Compound  Symmetry  System  Functional  Remark  Result
BaCaCuPt3  R3m, No. 160  -  PBEsol  -  theoretical band gap 0.00 eV
Ge3Si5  P-4m2, No. 115  Al incorporated on the Si sublattice (Al_Si) (next to 2 Ge and 2 Si), 1-in-20 replacement  LDA  doubtful: it includes the strain energy of another functional's geometry  ΔE_sub 0.61 eV